Calculated properties

When Hg3TiS2F6 (P-3m1) is calculated with r2SCAN+U+rVV10, the closest approach in energy of the next band to the lowest conduction band in the vicinity of the CBM is 1.57 eV, the electron effective mass in the lightest direction is 0.62 m_e, the m*e along the heaviest axis is 0.88 m_e, the absolute CBM offset between spin channels is 0.00 eV, the CB to CB+1 separation ΔE at the CBM k-point is 1.69 eV and the minimum splitting between the top two valence bands near the VBM is 0.01 eV.